DFT results

Formula  Symmetry  System  Theory  Result
ZnNb₂S₄  F4̄3m, No. 216  -  r2SCAN meta-GGA  theoretical E_gap 0.00 eV
BaTl₂Bi  Fm3̄m, No. 225  wavelength: 300, thickness: 10  GGA-PBEsol  CIE b* -3; C* value in CIELAB colour space 4; flat-surface absorptance averaged over the solar spectrum 36 %; visible light transmission (VLT) at 10 nm film thickness 17 %; spectral width of the hyperbolic region 0.00 eV; ΔR between polarizations at 300 nm 0 points